First-principles data

crystal	space group	system	theory	remark	result
indium gallium oxide (amorphous, 1 In per 1 Ga)	-	Ga atom (bonded to 4 O; 3.39 Å from the defect) at an O vacancy (charge +2; the missing O was bonded to 3 In and 1 Ga; nearest metals In at 2.1 Å, Ga at 2.2 Å, In at 2.3 Å, In at 2.6 Å and Ga at 3.4 Å)	LAK on r2SCAN geometries	such values missed their lab check; a learned potential made the glass; the sign means little, as η is near 1	⁷¹Ga QCC (C_Q) 20.5 MHz
formation of Rh(PF₃)₄ and H₂O from RhH(PF₃)₄ and OH via gas-phase abstraction	-	-	ωB97X-D3(BJ)	-	ΔSr(T = 298 K, P = 1 bar) 24.2 J/(mol K); zero-point energy correction to the reaction enthalpy 10.8 kJ/mol
adatom-reconstructed clean Ge(111)-2×2	-	reaction NH3(g) → NH2* + H* (dissociative adsorption; NH2 goes to the Ge adatom and H to the Ge rest atom) at an adatom and the nearest rest atom (bare Ge and bare Ge), in-plane supercell area 1.66 nm²	rev-vdW-DF2//r2SCAN+rVV10	r2SCAN+rVV10 missed its lab check on barriers	activation energy with respect to the adsorbed reactant 0.88 eV; transition-state energy relative to the separated reactants 0.50 eV; reverse reaction barrier 0.68 eV
GaN(10-10), with one OH on each top Ga and one H on each top N, after adsorbing 4.1 HF per nm²	-	0.99 nm² cell	r2SCAN+rVV10	a rebuilt layer, which a real surface needn't reach	no. of broken back bonds (whole cell) 5
TiO₂ (anatase, 16 f.u.) with Dy on 1 of the Ti sites and F on 1 of the O sites	-	minimum-energy configuration found, unstressed, SG Pm, ideal anatase axes a ≤ b, single-domain, T = 0 K, clamped strain	PBEsol	the same calculation in r2SCAN+rVV10 missed its lab check; functionals give different space groups; seems to include a switch that may be irreversible; the cell is polar, so this may be a frozen ferroelectric's response	εr along b between E = −1 and +1 MV/cm 96.7; induced polarisation along the b axis at 1 MV/cm, in the stiffer sense 5.72 μC cm⁻²; energy storage density at 1 MV/cm along b, in the stiffer direction 2.79 J/cm³; induced polarization ΔP at E = 1 MV/cm in the more polarizable sense of b 11.23 μC cm⁻²; stored energy density at 1 MV/cm along the b axis for the softer field polarity 3.14 J/cm³
gallium zinc oxide (amorphous, 1 Ga per 1 Zn)	-	Zn atom (neighbours O at 1.90, 2.05 and 2.09 Å; nearest metal Zn at 2.65 Å; 1.9 Å from the defect) at an O vacancy holding one H (charge 0; as H on metal; the missing O was bonded to 1 Ga and 3 Zn; nearest metals Zn at 1.8 Å, Ga at 1.9 Å, Zn at 1.9 Å, Zn at 2.0 Å and Zn at 3.7 Å)	LAK on r2SCAN geometries	not checked against measurements; a learned potential made the glass; it may ionize in a larger cell; the isotropic part lacks core polarization; this form is never the stable one in HSE06	A_iso(⁶⁷Zn) 372 MHz; ⁶⁷Zn hyperfine coupling Axx (smallest-magnitude principal value) 359 MHz; principal ⁶⁷Zn hyperfine coupling constant of intermediate magnitude 362 MHz; largest-magnitude principal value of the ⁶⁷Zn hyperfine tensor 396 MHz
hydroxyl-covered hexagonal La₂O₃(0001) bearing 10.0 OH groups per square nanometer	-	Zr atom (in C4H12N2Zr; bonded to 2 N, and to 3 O of the surface) of the adsorbed product of the step O-H* + O-Zr(NMe2)3* → (O)2Zr(NMe2)2* + HNMe2 (earlier: Zr(NMe2)4 binds at O-H and loses NMe2 as HNMe2), surface concentration Γ = 0.83 nm⁻²	r2SCAN ΔSCF on r2SCAN+rVV10 geometries	not checked against measurements; one of several forms of this termination; the surface is metastable, as it has a lower form; the product may have lower forms; less sure for a transition metal in a compound	initial-state part of the Zr 3d5/2 shift (relative to Zr bonded to 4 N in gaseous Zr(NMe2)4) -0.87 eV
wurtzite AlN	P63mc	Li on Al's site, net spin 3 μB at charge +1 and 2 μB at charge 0, in a metastable form at charge 0	DD-r2SCAN	the spin is unsure	mass-weighted structural difference ΔQ = (Σ mi ΔR_i²)^½ between charge states +1 and 0 1.32 amu^½ Å; maximum atomic displacement between charge states +1 and 0 0.18 Å
monoclinic hafnium oxide	-	pair made of a C-for-O substitution and a Zr-for-Hf substitution, charge +3, spin 1/2, on the O site with 3 Hf at a mean 2.08 Å, about C1 symmetry, nucleus: Zr with 6 O at 2.01 to 2.22 Å and 1 C at 2.63 Å, part of the defect, 2.63 Å from the atom with the most spin	HSE06	the isotropic part is numerically unsure by about 3 MHz; the isotropic part lacks core polarization	⁹¹Zr isotropic hyperfine coupling constant 3.75 MHz
Nb₄N₃	I4/mmm, #139	Ge-for-N substitution, most stable of the symmetry-inequivalent sites, chemical-potential limits from the pure elements or the onset of spontaneous vacancies, other compounds neglected	PBEsol on r2SCAN geometries	not checked against measurements	dissolution energy of Ge from bulk Ge (Nb-rich) 3.30 eV; dissolution energy of Ge from bulk Ge (N-rich) 6.02 eV
MoI4 adsorbed on Si-terminated Mo3Si(110) precovered with 14.8 H per nm²	-	1.35 nm² cell	optB88-vdW//rev-vdW-DF2	the same calculation in rev-vdW-DF2 missed its lab check on clean surfaces; the layer rearranges into a higher form than its reference, and a lower one may exist; an adsorbed state may be short-lived	E_ads (negative if bound) -3.06 eV
bilayer of GaSe-type Ga2SSe (S-Ga-Ga-Se from the bottom) on PtSe2 in AbC BaaB stacking	-	atomic planes listed from the bottom, A/B/C for anions, layers strained to share one in-plane unit cell	optB86b-vdW	not checked against measurements; sensitive to the choice of valence shells	energy relative to AbC AccA stacking -3.73 meV per unit cell; interlayer separation measured between the facing planes of atoms 3.038 Å